First-principles data

| Compound | Symmetry | System | Functional | Surface energy γ [J/m^2] |
|---|---|---|---|---|
| MgSc2Co (1 1 0) surface | No. 123 | 4.4 Å film | GGA-PBEsol | 1.2 |